DFT results

Formula & System & Method & Remark & ³⁹K isotropic hyperfine coupling constant A$_{iso}$ [MHz] & Anisotropic ³⁹K hyperfine constant b (A∥ = a + 2b) [MHz] \\
\hline
β-gallium oxide & potassium atom occupying a gallium lattice site, charge -1, spin 1/2, on the Ga site with 6 O at a mean 2.00 Å, about C1 symmetry, nucleus: K with 7 O at 2.29 to 2.99 Å, part of the defect, 2.35 Å from the atom with the most spin & r²SCAN on HSE06 geometries & this charge is never the stable one; the isotropic part lacks core polarization & 6.14 & 5.20 \\